Compound & Space group & Case & Method & Result \\
\hline
PdSi$_{2}$P$_{3}$ & Imm2 & $\mathrm{As_{P}}$ (next to 2 Pd and 2 Si), 1 out of 15 & r²SCAN & lattice constant a 3.547 Å; lattice constant b 11.34 Å; lattice constant c 5.509 Å; mean distance from the doped site to its 4 nearest neighbours 2.404 Å; change in volume per atom 0.776 % \\
PdTiSi & Pnma & $\mathrm{In_{Pd}}$, 1 out of 16 & r²SCAN & lattice constant a 6.347 Å; lattice constant b 3.782 Å; lattice constant c 7.423 Å; mean distance from the doped site to its 12 nearest neighbours 2.817 Å; change in volume per atom 1.053 % \\
Zn$_{3}$Sc$_{2}$O$_{6}$ & R3m & - & r²SCAN & lattice constant a 3.328 Å; lattice constant c 41.72 Å \\
Al$_{2}$InAs$_{2}$Sb & P3m1 & $\mathrm{Se_{As}}$ (site 3 of 4), 1 out of 12 & r²SCAN & lattice constant a 4.219 Å; lattice constant c 20.89 Å; mean distance from the doped site to its 4 nearest neighbours 2.626 Å; change in volume per atom 0.668 % \\